Task: estimate the DFT-LDA result for Sc2Ge2Te5 [P-3m1] (biaxial ε_∥ = +2.4%, (0001) plane).
Answer: strain-induced change in total energy 8.861 meV per atom and mean in-plane stress σ_∥ (positive = tensile) 2.110 GPa

Task: estimate the PBE+U result for NaCr3Al4O12 [R-3].
Answer: lattice parameter a 10.37 Å and c lattice constant 6.071 Å

Q: What does r2SCAN meta-GGA give for HfZr2MoC2N2 [Cm] (biaxial ε_∥ = +0.75%, (001) plane)?
A: The calculated energy band gap is 0.00 eV.

Q: What does MACE-MPA-0+D3(BJ) (machine-learned potential) give for Ag2MgGeS4 [Fmm2]?
A: The V/N is 22.1 Å3/atom.